Computed values

monocation [Cu(C<sub>3</sub>H<sub>4</sub>N<sub>2</sub>)<sub>2</sub>(OH)(H<sub>2</sub>O)<sub>2</sub>]⁺ in water solution, square pyramidal, doublet, ligand bound by 2 ring N, protonated at ring N ×2; ligand, in any protonation state: imidazole by ωB97M-V/SMD//B3LYP-D4 with no outer waters -> E(HOMO) -9.212 eV, LUMO level (possibly a diffuse orbital) 0.022 eV, solvation free energy (continuum model) -278.9 kJ mol⁻¹, dipole moment about the center of mass 10.22 D
monoanion [Zr(C<sub>3</sub>H<sub>2</sub>O<sub>4</sub>)<sub>2</sub>(OH)(H<sub>2</sub>O)<sub>2</sub>]⁻ in water solution, pentagonal bipyramidal, singlet, ligand bound by 4 carboxyl O; ligand, in any protonation state: malonate by ωB97M-V/SMD//B3LYP-D4 with no outer waters -> E(HOMO) -9.994 eV, LUMO level (possibly a diffuse orbital) 0.680 eV, solvation free energy (continuum model) -328.5 kJ mol⁻¹, dipole moment about the center of mass 10.52 D
aqueous [Ru(C6H4O2)2(OH)(H2O)]²⁻, octahedral, doublet, ligand bound by 4 phenolic O; ligand, in any protonation state: catecholate by ωB97M-V/SMD//B3LYP-D4 with no outer waters -> E(HOMO) -6.726 eV, LUMO level (possibly a diffuse orbital) 0.669 eV, solvation free energy (continuum model) -784.2 kJ mol⁻¹, dipole moment about the center of mass 8.58 D
aqueous [TaO(C7H4O3)(OH)2(H2O)]⁻, distorted octahedral, singlet, ligand bound by 1 carboxyl O and 1 phenolic O; ligand, in any protonation state: salicylate by ωB97M-V/SMD//B3LYP-D4 with no outer waters -> E(HOMO) -8.398 eV, LUMO level (possibly a diffuse orbital) 0.735 eV, solvation free energy (continuum model) -336.8 kJ mol⁻¹, dipole moment about the center of mass 15.75 D
[Cu(NH<sub>3</sub>)<sub>2</sub>(H<sub>2</sub>O)<sub>4</sub>]³⁺ in aqueous solution, oct., spin mult. 3 by ωB97M-V/SMD//B3LYP-D4 with no outer waters -> E(HOMO) -12.072 eV, LUMO level (possibly a diffuse orbital) -3.550 eV, solvation free energy (continuum model) -1961.3 kJ mol⁻¹, dipole moment about the center of mass 6.17 D
[Ge(C<sub>9</sub>H<sub>6</sub>NO)(OH)<sub>3</sub>] in water, trigonal bipyramidal, singlet, ligand bound by 1 phenolic O and 1 ring N; ligand, in any protonation state: 8-hydroxyquinolinate by ωB97M-V/SMD//B3LYP-D4 with no outer waters -> E(HOMO) -8.416 eV, LUMO level (possibly a diffuse orbital) -0.178 eV, solvation free energy (continuum model) -84.5 kJ mol⁻¹, molecular electric dipole moment 6.61 D
[Ta(C<sub>4</sub>H<sub>3</sub>O<sub>6</sub>)(OH)<sub>4</sub>]2- in aqueous media, distorted octahedral, singlet, ligand bound by 1 alcohol O and 1 carboxyl O, protonated at alcohol O; ligand, in any protonation state: L-tartrate by ωB97M-V/SMD//B3LYP-D4 with no outer waters -> E(HOMO) -9.618 eV, LUMO level (possibly a diffuse orbital) 0.846 eV, solvation free energy (continuum model) -766.2 kJ mol⁻¹, dipole moment about the center of mass 13.78 D
monocation [Au(C<sub>2</sub>H<sub>3</sub>O<sub>2</sub>)<sub>2</sub>(H<sub>2</sub>O)<sub>2</sub>]⁺ in water solution, square planar, singlet, ligand bound by 2 carboxyl O; ligand, in any protonation state: acetate by ωB97M-V/SMD//B3LYP-D4 with no outer waters -> E(HOMO) -11.232 eV, LUMO level (possibly a diffuse orbital) -2.085 eV, solvation free energy (continuum model) -293.9 kJ mol⁻¹, dipole moment about the center of mass 4.64 D
V(C<sub>2</sub>H<sub>4</sub>O<sub>2</sub>)(OH)(H<sub>2</sub>O)<sub>4</sub>²⁺ (aq), octahedral, triplet, ligand bound by 1 carboxyl O, protonated at carboxyl O; ligand, in any protonation state: acetate by ωB97M-V/SMD//B3LYP-D4 with no outer waters -> E(HOMO) -10.273 eV, LUMO level (possibly a diffuse orbital) -0.528 eV, solvation free energy (continuum model) -885.1 kJ mol⁻¹, dipole moment about the center of mass 8.75 D
[Cr(NH<sub>2</sub>OH)<sub>2</sub>(H<sub>2</sub>O)<sub>4</sub>]³⁺ in aqueous solution, octahedral, quartet, ligand bound by 2 O on N, protonated at amine N ×2; ligand, in any protonation state: hydroxylamine by ωB97M-V/SMD//B3LYP-D4 with no outer waters -> E(HOMO) -10.834 eV, LUMO level (possibly a diffuse orbital) 0.025 eV, solvation free energy (continuum model) -1816.6 kJ mol⁻¹, dipole moment about the center of mass 5.87 D
aqueous [Co(C3H2O4)(OH)(H2O)3], octahedral, singlet, ligand bound by 2 carboxyl O; ligand, in any protonation state: malonate by ωB97M-V/SMD//B3LYP-D4 with no outer waters -> E(HOMO) -10.070 eV, LUMO level (possibly a diffuse orbital) 0.084 eV, solvation free energy (continuum model) -237.8 kJ mol⁻¹, molecular electric dipole moment 19.35 D
aqueous [Au(C3H4N2)2(H2O)2]³⁺, square planar, singlet, ligand bound by 2 ring N, protonated at ring N ×2; ligand, in any protonation state: pyrazole by ωB97M-V/SMD//B3LYP-D4 with no outer waters -> E(HOMO) -10.624 eV, LUMO level (possibly a diffuse orbital) -2.405 eV, solvation free energy (continuum model) -1733.8 kJ mol⁻¹, dipole moment about the center of mass 7.01 D
[Au(C<sub>2</sub>H<sub>7</sub>NO)<sub>2</sub>(H<sub>2</sub>O)]³⁺ in aqueous solution, square planar, singlet, ligand bound by 1 alcohol OH and 2 amine N, protonated at alcohol O and coordinated alcohol O; ligand, in any protonation state: ethanolamine by ωB97M-V/SMD//B3LYP-D4 with no outer waters -> E(HOMO) -11.620 eV, LUMO level (possibly a diffuse orbital) -2.224 eV, solvation free energy (continuum model) -1829.2 kJ mol⁻¹, dipole moment about the center of mass 6.55 D
monoanion [WCl(OH)<sub>4</sub>(H<sub>2</sub>O)]⁻ in water solution, oct., spin mult. 3 by ωB97M-V/SMD//B3LYP-D4 with no outer waters -> E(HOMO) -6.899 eV, LUMO level (possibly a diffuse orbital) 0.693 eV, solvation free energy (continuum model) -315.4 kJ mol⁻¹, dipole moment about the center of mass 7.64 D
[Cu(H<sub>2</sub>PO<sub>2</sub>)(H<sub>2</sub>O)<sub>2</sub>] in water, distorted T-shaped, singlet, ligand bound by 1 O; ligand, in any protonation state: hypophosphite by ωB97M-V/SMD//B3LYP-D4 with no outer waters -> E(HOMO) -8.658 eV, LUMO level (possibly a diffuse orbital) 0.614 eV, solvation free energy (continuum model) -93.4 kJ mol⁻¹, molecular electric dipole moment 9.10 D
aqueous [Cr(C6H5O7)(OH)(H2O)2]⁻, octahedral, quartet, ligand bound by 1 alcohol O and 2 carboxyl O, protonated at carboxyl O; ligand, in any protonation state: citrate by ωB97M-V/SMD//B3LYP-D4 with no outer waters -> E(HOMO) -9.320 eV, LUMO level (possibly a diffuse orbital) 0.634 eV, solvation free energy (continuum model) -375.5 kJ mol⁻¹, dipole moment about the center of mass 17.02 D
[NiBr<sub>2</sub>(H<sub>2</sub>O)<sub>4</sub>] in water, oct., spin mult. 3 by ωB97M-V/SMD//B3LYP-D4 with no outer waters -> E(HOMO) -8.903 eV, LUMO level (possibly a diffuse orbital) 0.539 eV, solvation free energy (continuum model) -130.2 kJ mol⁻¹, molecular electric dipole moment 10.24 D
monoanion [Cd(SO<sub>4</sub>)(OH)(H<sub>2</sub>O)<sub>3</sub>]⁻ in water solution, distorted trigonal bipyramidal, singlet, ligand bound by 1 sulfuryl O; ligand, in any protonation state: sulfate by ωB97M-V/SMD//B3LYP-D4 with no outer waters -> E(HOMO) -9.776 eV, LUMO level (possibly a diffuse orbital) 0.494 eV, solvation free energy (continuum model) -433.6 kJ mol⁻¹, dipole moment about the center of mass 23.30 D
monoanion [Ta(C<sub>2</sub>H<sub>2</sub>O<sub>3</sub>)(OH)<sub>4</sub>]⁻ in water solution, distorted octahedral, singlet, ligand bound by 1 alcohol O and 1 carboxyl O; ligand, in any protonation state: glycolate by ωB97M-V/SMD//B3LYP-D4 with no outer waters -> E(HOMO) -9.874 eV, LUMO level (possibly a diffuse orbital) 0.845 eV, solvation free energy (continuum model) -288.2 kJ mol⁻¹, dipole moment about the center of mass 7.41 D
monocation [V(C<sub>6</sub>H<sub>4</sub>O<sub>2</sub>)(H<sub>2</sub>O)<sub>4</sub>]⁺ in water solution, octahedral, triplet, ligand bound by 2 phenolic O; ligand, in any protonation state: catecholate by ωB97M-V/SMD//B3LYP-D4 with no outer waters -> E(HOMO) -7.772 eV, LUMO level (possibly a diffuse orbital) -0.124 eV, solvation free energy (continuum model) -372.7 kJ mol⁻¹, dipole moment about the center of mass 16.99 D
[Ir(C<sub>6</sub>H<sub>5</sub>N<sub>3</sub>)(H<sub>2</sub>O)<sub>5</sub>]³⁺ in aqueous solution, octahedral, singlet, ligand bound by 1 ring N, protonated at ring N; ligand, in any protonation state: benzotriazole by ωB97M-V/SMD//B3LYP-D4 with no outer waters -> E(HOMO) -9.416 eV, LUMO level (possibly a diffuse orbital) -0.114 eV, solvation free energy (continuum model) -1772.4 kJ mol⁻¹, dipole moment about the center of mass 11.85 D